Calculated properties

| crystal | space group | functional | remark | result |
|---|---|---|---|---|
| Cu4Fe7In12TiO33 | P-6 | r²SCAN+U | the magnetic order is undecided | largest local moment 3.89 Bohr magnetons; magnetisation μ_0M 0.10 T |
| monoclinic KNiO₂ | P2₁/c, No. 14 | r²SCAN+U | the magnetic order is undecided | largest local moment 1.05 Bohr magnetons; magnetisation μ_0M 0.00 T; magnetic energy difference ΔE = E_other − E_FM (lowest-energy other order) -0.4 meV per magnetic atom |
| NiW2O7 | C2/m | r²SCAN+U+rVV10 | - | largest local moment 1.68 Bohr magnetons; magnetisation μ_0M 0.00 T; magnetic energy difference ΔE = E_other − E_FM (lowest-energy other order) -1 meV per magnetic atom |
| LuMn2Al4 | I4/mmm | DFT-r2SCAN | - | largest local moment 3.09 Bohr magnetons; magnetisation μ_0M 0.00 T; magnitude of the spin polarization at the Fermi level 0.00 %; magnetic energy difference ΔE = E_other − E_FM (lowest-energy other order) -42 meV per magnetic atom |